Simulation summary

wurtzite AlN [P63mc], on the lattice of WN; MACE-MPA-0 (machine-learned potential); wavenumber of the lowest-lying optical phonon at the Brillouin zone centre (negative if imaginary): -74.76 cm⁻¹
ZrMoN2 [P-6m2, no. 187]; r²SCAN; wavenumber of the lowest-lying optical phonon at the Brillouin zone centre (negative if imaginary): 97.15 cm⁻¹